## Sr2Pt5Cu5 in Pmmm, (001) surface
PET-MAD, on structures that it relaxed and DFT didn't results
remark: on (001), C next to Cu and Pt, O to Cu and Sr
ΔE‡(CO2* dissociation, MLIP//MLIP): 1.36 eV
transition-state energy for CO2 dissociation (MLIP energies and geometries): -0.04 eV
E_ads(dissociated CO2, adjacent fragments, MLIP//MLIP): -1.06 eV